SnClF₃ [Cmcm, No. 63], under 4 GPa by MACE-MPA-0+D3(BJ) (machine-learned potential) => lowest Γ-point phonon frequency excluding acoustic modes (imaginary reported as negative) 25.01 1/cm
NbRu₂Ni [P4/mmm, No. 123] by SevenNet-0 (machine-learned potential) => lowest Γ-point phonon frequency excluding acoustic modes (imaginary reported as negative) 65.01 1/cm
C₈H₁₂O₄ [P1̄, No. 2] by PET-OMat-S+D3(BJ) (machine-learned potential) => lowest Γ-point phonon frequency excluding acoustic modes (imaginary reported as negative) 75.96 1/cm
Ca2Pb4Se3S3 [P2/m] by r²SCAN => lowest Γ-point phonon frequency excluding acoustic modes (imaginary reported as negative) 18.88 1/cm, direction-averaged optical dielectric constant 9.029, direction-averaged n(0) 3.005
SrRhAs [P213] by SevenNet-0 (machine-learned potential) => lowest Γ-point phonon frequency excluding acoustic modes (imaginary reported as negative) 32.97 1/cm
C3H6N8O [P21/c], at 4 GPa by rVV10 => lowest Γ-point phonon frequency excluding acoustic modes (imaginary reported as negative) 68.03 1/cm
Ag2SrSnSe4 [I-42m] by GGA-PBEsol => lowest Γ-point phonon frequency excluding acoustic modes (imaginary reported as negative) -35.07 1/cm
Pd₂NiIn₄ [R3̄m, No. 166] by GGA-PBEsol => lowest Γ-point phonon frequency excluding acoustic modes (imaginary reported as negative) 74.10 1/cm
Ag₂CuS₂ [P2₁/c, No. 14] by PET-OMAD-S (machine-learned potential) => lowest Γ-point phonon frequency excluding acoustic modes (imaginary reported as negative) 17.33 1/cm
LiSeAsO [Cm] by GGA-PBEsol => lowest Γ-point phonon frequency excluding acoustic modes (imaginary reported as negative) -176.6 1/cm
ordered RuSi₀.₇₅Ge₀.₂₅ [R3, No. 146] by MACE-MPA-0 (machine-learned potential) => lowest Γ-point phonon frequency excluding acoustic modes (imaginary reported as negative) 118.8 1/cm
B₂NAs, sheet by GGA-PBEsol => lowest Γ-point phonon frequency excluding acoustic modes (imaginary reported as negative) 161.8 1/cm
Pd₄CuAg [C2/m, No. 12] by PET-OMAD-S (machine-learned potential) => lowest Γ-point phonon frequency excluding acoustic modes (imaginary reported as negative) 102.5 1/cm
C₁₀H₁₂As₂O₄ [P1̄, No. 2] by rVV10 => lowest Γ-point phonon frequency excluding acoustic modes (imaginary reported as negative) 50.46 1/cm
Ni3Ag2PtCu9 [Cm] by PET-OMat-S (machine-learned potential) => lowest Γ-point phonon frequency excluding acoustic modes (imaginary reported as negative) 59.05 1/cm
YInMn₂O₇ [Imma, No. 74] by GGA-PBEsol => lowest Γ-point phonon frequency excluding acoustic modes (imaginary reported as negative) 38.25 1/cm
LiRu₂P [Cmcm, No. 63] by MACE-MPA-0 (machine-learned potential) (remark: doubtful: it relaxed to a cell whose proportions differ from the given one's by over 8%) => lowest Γ-point phonon frequency excluding acoustic modes (imaginary reported as negative) 104.0 1/cm
Ag2CaCl4 [C2/m] by GGA-PBEsol => lowest Γ-point phonon frequency excluding acoustic modes (imaginary reported as negative) 31.77 1/cm, direction-averaged optical dielectric constant 3.632, direction-averaged n(0) 1.906
Ga₂SSeTe [Cm, No. 8] by GGA-PBEsol => lowest Γ-point phonon frequency excluding acoustic modes (imaginary reported as negative) 45.14 1/cm
Co5Ni3Ag2 [Amm2] by SevenNet-l3i5 (machine-learned potential) => lowest Γ-point phonon frequency excluding acoustic modes (imaginary reported as negative) 20.07 1/cm
Cu₂In₅ [C2/m, No. 12] by GGA-PBEsol => lowest Γ-point phonon frequency excluding acoustic modes (imaginary reported as negative) 17.77 1/cm
BaLaZnNbO6 [P1] by MACE-MPA-0 (machine-learned potential) => lowest Γ-point phonon frequency excluding acoustic modes (imaginary reported as negative) 103.1 1/cm
Nb₄GaO₈ [F4̄3m, No. 216] by MACE-MPA-0 (machine-learned potential) => lowest Γ-point phonon frequency excluding acoustic modes (imaginary reported as negative) 70.98 1/cm
HfV₆Mn₂ [C2/m, No. 12] by PET-OMat-S (machine-learned potential) => lowest Γ-point phonon frequency excluding acoustic modes (imaginary reported as negative) 79.63 1/cm
AgCd₂InSe₄ [Cm, No. 8] by PET-OMAD-S (machine-learned potential) => lowest Γ-point phonon frequency excluding acoustic modes (imaginary reported as negative) 23.92 1/cm
La₂FeRhO₆ [R3̄, No. 148] by SevenNet-l3i5 (machine-learned potential) => lowest Γ-point phonon frequency excluding acoustic modes (imaginary reported as negative) 59.75 1/cm
Ta₄FeCu₃ [P4/mmm, No. 123] by GGA-PBEsol => lowest Γ-point phonon frequency excluding acoustic modes (imaginary reported as negative) 57.69 1/cm
Hf₆CN₂ [P3̄1m, No. 162] by SevenNet-0 (machine-learned potential) => lowest Γ-point phonon frequency excluding acoustic modes (imaginary reported as negative) 100.5 1/cm
ZnTlGaSe₂Te₂ [C2, No. 5] by PET-OMat-S (machine-learned potential) => lowest Γ-point phonon frequency excluding acoustic modes (imaginary reported as negative) 46.24 1/cm
ordered HfGe₀.₅Si₀.₅O₄ [P4̄m2, No. 115] by GGA-PBEsol => lowest Γ-point phonon frequency excluding acoustic modes (imaginary reported as negative) 54.27 1/cm, direction-averaged optical dielectric constant 4.046, direction-averaged n(0) 2.012, birefringence (ne − no) 0.026
PSeCl [P2₁/m, No. 11] by LDA => lowest Γ-point phonon frequency excluding acoustic modes (imaginary reported as negative) 64.96 1/cm, onset of the high-absorption region (α ≥ 10/μm) 1.630 eV, optical reflectance for 589 nm light 40.14 %, refractive index n (λ = 589 nm) 4.174, extinction coefficient κ (λ = 589 nm) 1.060, refractive index n (λ = 193 nm) 1.168
SrCuCd₂F₈ [Cmmm, No. 65] by MACE-MPA-0 (machine-learned potential) => lowest Γ-point phonon frequency excluding acoustic modes (imaginary reported as negative) 52.33 1/cm